Calculated properties

Calculations on Ca2MgSe3 (Cc) with HSE06 hybrid DFT (remark: doubtful: it includes the strain energy of another functional's geometry) yield an energy of mixing from MgSe and CaSe in the F-43m structure of 15.24 meV/atom.
Calculations on calcium magnesium selenide (CaMg$_7$Se$_8$) (F$\bar{4}$3m) with PBEsol+D3(BJ) yield an energy of mixing from MgSe and CaSe in the F-43m structure of 16.67 meV/atom.